At the rVV10 level, trigonal antimony tribromide [P-31m] shows an elastic constant C33 of 21.66 GPa, an elastic constant C44 of 5.20 GPa and a Poisson's ratio (Hill) of 0.296.

According to HSE06+D3(BJ), trigonal Sr2Al2Te5 [P-3m1] (remark: doubtful: it includes the strain energy of another functional's geometry) has an E_form of -1.03 eV per atom.